{"compound": "InGaZnO4", "space_group": "P2/m", "system": "Al on Ga's site next to interstitial H, Ga and Zn ordered in rows, charge +1, atom: O with 1 H at 0.97 Å, 1 Al at 1.86 Å and 2 Zn at 2.11 to 2.12 Å, 1.0 Å from the defect", "method": "PBEsol ΔSCF on r2SCAN geometries", "remark": "such values missed their lab check", "core-level O 1s binding-energy shift (relative to the same site in the perfect crystal) [eV]": 2.14, "core-level O 1s binding-energy shift (relative to the mean over O's sites in the perfect crystal) [eV]": 2.24}
{"compound": "hydroxylated hexagonal La2O3(0001) (10.0 OH/nm²)", "system": "surface O atom (bonded to H and 3 La; 0.2 Å below the adsorbate-free surface's top heavy atom) beside the adsorbed product of the step O-H* + MoO2Cl2 → O-MoO2Cl* + HCl, coverage = 0.83/nm2", "method": "HSE06 ΔSCF on r2SCAN+rVV10 geometries", "remark": "its lab check passed, but had no case like this; one of several forms of this termination; the surface is metastable, as it has a lower form; the substrate's O line converged slowly; the product may have lower forms; a little less sure, as it converged slowly", "core-level O 1s binding-energy shift (relative to the substrate's own line) [eV]": 2.27}
{"compound": "cubic Y2O3", "space_group": "Ia-3", "system": "interstitial H next to interstitial O, charge +1, atom: O with 1 H at 0.99 Å, 4 Y at 2.37 to 2.81 Å and 1 O at 2.72 Å, 1.0 Å from the defect", "method": "r2SCAN ΔSCF", "remark": "such values missed their lab check", "core-level O 1s binding-energy shift (relative to the perfect crystal) [eV]": 2.65, "initial-state part of the O 1s shift (relative to the perfect crystal) [eV]": 1.94, "final-state (screening) part of the O 1s shift (relative to the perfect crystal) [eV]": 0.71}
{"compound": "model 2 of the amorphous HfO2/amorphous SiO2 heterostructure", "system": "O atom (bonded to 3 Hf at 2.06 to 2.11 Å; 5.3 Å into the amorphous HfO2 from the interface) in a stack", "method": "r2SCAN ΔSCF on HSE06 geometries", "remark": "atoms' shifts narrowly missed their lab check; one small model of the interface", "core-level O 1s binding-energy shift (relative to the mean line inside the amorphous HfO2) [eV]": 0.02}
{"compound": "SiO2 on relaxed Si0.25Ge0.75(001)", "system": "O atom (bonded to 2 Si at 1.61 to 1.62 Å with an angle of 160°; at the interface) in a stack", "method": "HSE06 ΔSCF", "remark": "atoms' shifts narrowly missed their lab check; one small model of the interface; the alloy is an ordered stand-in", "core-level O 1s binding-energy shift (relative to the mean line inside the amorphous SiO2) [eV]": -1.13}
{"compound": "amorphous ternary oxide containing gallium and zinc in a mole ratio of 2 to 1", "system": "O atom (neighbours Ga at 1.87 Å (which has 4 O), Ga at 1.91 Å (4 O), Zn at 2.03 Å (4 O), Zn at 2.24 Å (4 O); 2.66 Å from the defect) at an O vacancy holding one H (charge +1; as H on metal; the missing O was bonded to 2 Ga and 2 Zn; nearest metals Ga at 1.8 Å, Zn at 2.1 Å, Ga at 2.4 Å, Zn at 2.6 Å and Ga at 3.4 Å)", "method": "HSE06 ΔSCF on r2SCAN geometries", "remark": "not checked against measurements; a learned potential made the glass; without the cell's charged background, about 0.2 eV higher per unit of positive charge", "core-level O 1s binding-energy shift (relative to its element's mean in the defect-free film) [eV]": 0.79}
{"compound": "amorphous In-Ga-Zn oxide (In:Ga:Zn = 2:2:1)", "system": "O atom (neighbours In at 2.09 Å (which has 5 O), In at 2.11 Å (5 O), Ga at 2.14 Å (5 O), In at 2.19 Å (6 O); 3.52 Å from the defect) at interstitial H (charge -1; as H on metal; nearest metals In at 1.9 Å, In at 2.0 Å, Zn at 2.5 Å, Ga at 2.7 Å and Zn at 3.1 Å)", "method": "r2SCAN ΔSCF", "remark": "not checked against measurements; a learned potential made the glass; usually not the lowest form at this charge; includes a lasting rearrangement of the glass; without the cell's charged background, about 0.2 eV higher per unit of positive charge", "core-level O 1s binding-energy shift (relative to its element's mean in the defect-free film) [eV]": 0.05}
{"compound": "quartz (silicon(IV) oxide)", "space_group": "P3_221", "system": "phosphorus dopant on a silicon site next to a germanium dopant on a silicon site (PSi–GeSi), charge +1, atom: O with 1 P at 1.53 Å and 1 Ge at 1.80 Å, 1.5 Å from the defect", "method": "r2SCAN ΔSCF", "remark": "such values missed their lab check", "core-level O 1s binding-energy shift (relative to the perfect crystal) [eV]": 2.15, "initial-state part of the O 1s shift (relative to the perfect crystal) [eV]": 2.45, "final-state (screening) part of the O 1s shift (relative to the perfect crystal) [eV]": -0.30}
{"compound": "amorphous ternary oxide containing indium and zinc in a mole ratio of 1 to 3", "system": "O atom (neighbours Zn at 1.99 Å (which has 4 O), Zn at 2.01 Å (4 O), Zn at 2.03 Å (3 O), Zn at 2.04 Å (4 O); 3.33 Å from the defect) at an O vacancy holding two H (charge 0; as two H on metals; the missing O was bonded to 2 In and 2 Zn; nearest metals Zn at 1.9 Å, Zn at 2.3 Å, In at 2.4 Å, In at 2.6 Å and Zn at 2.7 Å)", "method": "HSE06 ΔSCF on r2SCAN geometries", "remark": "not checked against measurements; a learned potential made the glass; includes a lasting rearrangement of the glass", "core-level O 1s binding-energy shift (relative to its element's mean in the defect-free film) [eV]": 0.07}
{"compound": "4H-SiC/SiO2 heterostructure formed on the polar faces", "system": "O atom (bonded to 1 H at 0.96 Å and 1 Si at 1.60 Å with an angle of 119°; 4.8 Å from the defect's centre; 3.5 Å into the amorphous SiO2 from the interface at the Si face (0001) of 4H-SiC) at an O vacancy (charge 0; 3.8 Å into the amorphous SiO2 from the interface at the C face (000-1) of 4H-SiC) in a stack", "method": "PBEsol ΔSCF on HSE06 geometries", "remark": "atoms' shifts narrowly missed their lab check; one small model of the interface", "core-level O 1s binding-energy shift (relative to the mean line inside the amorphous SiO2 without the defect) [eV]": -0.37, "initial-state part of the O 1s shift (relative to the mean line inside the amorphous SiO2 without the defect) [eV]": -0.58, "final-state (screening) part of the O 1s shift (relative to the mean line inside the amorphous SiO2 without the defect) [eV]": 0.21}
{"compound": "a-InGaZnO (In:Ga:Zn = 2:1:3)", "system": "O atom (neighbours Ga at 1.86 Å (which has 4 O), Ga at 1.96 Å (5 O), In at 2.24 Å (6 O), Ga at 2.33 Å (5 O)), undefected host, quenched structure no. 1", "method": "HSE06 ΔSCF on r2SCAN geometries", "remark": "not checked against measurements; a learned potential made the glass", "core-level O 1s binding-energy shift (relative to its element's mean in the defect-free film) [eV]": 0.50}
{"compound": "amorphous HfO2/amorphous InGaZnO4 heterostructure", "system": "O atom (bonded to 1 H at 0.99 Å and 3 Hf at 2.13 to 2.67 Å; bonded to the added H; 2.6 Å into the amorphous HfO2 from the interface) at interstitial H (charge +1; 1.7 Å into the amorphous HfO2 from the interface) in a stack", "method": "r2SCAN ΔSCF on HSE06 geometries", "remark": "atoms' shifts narrowly missed their lab check; one small model of the interface; the band offset between the layers probably has the wrong sign", "core-level O 1s binding-energy shift (relative to the mean line inside the amorphous InGaZnO4 without the defect) [eV]": 0.98}
{"compound": "uncovered (110) face of molybdenum", "system": "O atom (in C5MoO5; bonded to C; one of 2 alike) of the adsorbed product of the step Mo(CO)6 → Mo(CO)5* + CO*, coverage = 0.89/nm2", "method": "PBEsol ΔSCF on r2SCAN+rVV10 geometries", "remark": "not checked against measurements; the product may have lower forms", "core-level O 1s binding-energy shift (relative to O bonded to C in gaseous hexacarbonylmolybdenum, after adding the adsorbate-free surface's work function) [eV]": -2.63}
{"compound": "amorphous In-Ga-Zn oxide (In:Ga:Zn = 1:1:2)", "system": "O atom (neighbours Zn at 1.87 Å (which has 4 O), Zn at 1.92 Å (4 O), In at 2.12 Å (5 O); 3.22 Å from the defect) at an O vacancy (charge +2; the missing O was bonded to 1 In, 1 Ga and 2 Zn; nearest metals Zn at 2.4 Å, Zn at 2.4 Å, Ga at 2.6 Å, Zn at 3.3 Å and Ga at 3.4 Å)", "method": "r2SCAN ΔSCF", "remark": "not checked against measurements; a learned potential made the glass; includes a lasting rearrangement of the glass; without the cell's charged background, about 0.2 eV higher per unit of positive charge", "core-level O 1s binding-energy shift (relative to its element's mean in the defect-free film) [eV]": -0.94}
{"compound": "Al2O3 on the In-terminated (001) face of InP", "system": "O atom (bonded to 1 Al at 1.75 Å and 2 In at 2.05 to 2.09 Å; 0.3 Å into the InP from the interface) in a stack", "method": "r2SCAN ΔSCF on HSE06 geometries", "remark": "atoms' shifts narrowly missed their lab check; one small model of the interface; includes this model's interface dipole", "core-level O 1s binding-energy shift (relative to the mean line inside the amorphous Al2O3) [eV]": -0.80}
{"compound": "hafnium zirconate", "space_group": "Pc", "system": "nitrogen dopant on an oxygen site (NO), polar orthorhombic phase, Hf and Zr in alternate (001) planes, charge +1, on the O site with 2 Hf at 2.04 to 2.13 Å and 1 Zr at 2.17 Å, atom: O with 1 N at 1.54 Å, 1 Hf at 2.03 Å and 1 Zr at 2.15 Å, 1.5 Å from the defect", "method": "PBEsol ΔSCF on r2SCAN geometries", "remark": "such values missed their lab check", "core-level O 1s binding-energy shift (relative to the same site in the perfect crystal) [eV]": 1.88, "core-level O 1s binding-energy shift (relative to the mean over O's sites in the perfect crystal) [eV]": 1.65}